First-principles data

Formula; Case; Functional; Remark; Result
the reaction MoCl5* + Si* → MoCl4* + SiCl* on Si-terminated hexagonal MoSi2(10-11); -; RPBE//rev-vdW-DF2; "this method puts whole depositions too far uphill; the surface itself rearranges"; reaction energy E_rxn, non-interacting separate adsorbates -0.67 eV
organosilicate glass (SiCOH) with one methyl group to three Si (modelled as Si30C10O55H30); reaction Si-O + HCl → Si-Cl + H-O of one molecule with one Si-O bond, at one 1.63 Å bond picked for a low product, with the attacked Si bonded to 3 O and 1 C, and the leaving O to 2 Si at an angle of 151° to the bond; r2SCAN on r2SCAN+rVV10 geometries; "the same calculation in r2SCAN+rVV10 missed its lab check on reaction energies; the glass is a bond-switching model"; ΔE_rxn (vs. free molecule + empty glass, negative = favourable) -0.22 eV
clean TiN (100) facet; "reaction [CH3O]* + Hf(NMe2)4 → NMe2* + [CH3O]Hf(NMe2)3 (Hf(NMe2)4 = tetrakis(dimethylamido)hafnium) at a full inhibitor layer of trimethoxy(propyl)silane (bound by Si(nPr)(OMe)3 → SiC5H13O2* + CH3O*; 1.7 per nm²), less one molecule per cell,, 1.78 nm² cell"; optB88-vdW//r2SCAN+rVV10; not checked against measurements; reaction energy from the separated reactants to the separated products -0.05 eV
elementary step TaH₂* + * → TaH* + H* on TaSi₂(101̄2) with Si termination; -; RPBE//rev-vdW-DF2; "this method puts whole depositions too far uphill; the surface itself rearranges"; reaction energy E_rxn, non-interacting separate adsorbates 0.21 eV
reaction Pt(CH3C(O)CHC(CH2)O)(acac)* → Pt(acac)* + CH3C(O)CHC(CH2)O* on Si-terminated PtSi(011) (axes b < a < c); acac: acetylacetonate; optB88-vdW//rev-vdW-DF2; this method puts whole depositions too far uphill; reaction energy E_rxn, non-interacting separate adsorbates -1.12 eV
reaction IrCl₃* + H* → IrCl₂* + HCl* on the Ir(111) surface; -; optB88-vdW//rev-vdW-DF2; "this method puts whole depositions too far uphill; a bond is so stretched that an adsorbate may be little more than its pieces"; reaction energy E_rxn, non-interacting separate adsorbates 0.86 eV
breakdown of SiHCH₃ already adsorbed on Ni/Si-terminated NiSi(111) into CH₃* and SiH*; -; r2SCAN+rVV10//rev-vdW-DF2; not checked against measurements; reaction energy E_rxn, non-interacting separate adsorbates -1.14 eV
surface reaction Si₃H₈_ads + Cl_ads → SiH₃SiH₂SiH₂_ads + HCl_ads on Si-terminated Mo₃Si(110); -; rev-vdW-DF2; "not checked against measurements; an adsorbate has partly split"; reaction energy E_rxn, non-interacting separate adsorbates 0.81 eV
bare Cu(111) surface; reaction SiMe3(OMe) → SiMe3* + OMe* (SiMe3(OMe) = methoxytrimethylsilane), 0.88 nm² cell; rev-vdW-DF2//r2SCAN+rVV10; not checked against measurements; energy of the adsorbed products relative to the separated reactants 0.22 eV
the reaction SiClCH3* → CH3* + SiCl* on Si-terminated tetragonal WSi2(112); -; RPBE//rev-vdW-DF2; not checked against measurements; reaction energy E_rxn, non-interacting separate adsorbates -0.23 eV
reaction HCOOH* + Cl* → HCOO* + HCl* on the Ni(111) surface; -; optB88-vdW//rev-vdW-DF2; not checked against measurements; reaction energy E_rxn, non-interacting separate adsorbates 0.89 eV
H-terminated Si₀.₅Ge₀.₅(001)-(2×1) apart from the reaction site, pseudomorphically strained to Si (−2.0%); reaction Cl* + H* → HCl(g) (recombinative desorption) at the two atoms of one dimer (Si-Cl and Si-H), 2.36 nm² cell; HSE06-D3(BJ)//r2SCAN+rVV10; "not checked against measurements; one random arrangement of the alloy"; "reaction energy with products at infinite separation 2.97 eV; ΔE(ads. products), pre-desorption reaction energy 2.69 eV; desorption energy of the gaseous product 0.28 eV"
CH₃NC(CH₃)(O)NCH₃* fragmentation step giving CH₃NC(CH₃)O* + CH₃N* on an Ru(0001) slab; -; RPBE//rev-vdW-DF2; not checked against measurements; reaction energy E_rxn, non-interacting separate adsorbates -1.85 eV
AlH(N(CH₃)₃)* → Al(N(CH₃)₃)* + H* on Mo(110); -; optB88-vdW//rev-vdW-DF2; this method puts whole depositions too far uphill; reaction energy E_rxn, non-interacting separate adsorbates -0.18 eV
CH₃(ads) → CH₂(ads) + H(ads) on RhAl(110) with mixed Al/Rh termination; -; RPBE//rev-vdW-DF2; not checked against measurements; reaction energy E_rxn, non-interacting separate adsorbates 0.34 eV
a-Si₃N₄ with 4.3 NH₂/nm² and 4.3 NH/nm²; "reaction [C2H3O2]* + WF6 → F* + [C2H3O2]WF5 at a full inhibitor layer of acetic acid (bound by AcOH + NH2* → C2H3O2* + NH3; 4.3 per nm²), 1.16 nm² cell"; r2SCAN+rVV10; "not checked against measurements; its edge-sharing tetrahedra may be unusually reactive; one patch of a glass that a learned potential made; the slab has a lower form"; reaction energy from the separated reactants to the separated products 0.00 eV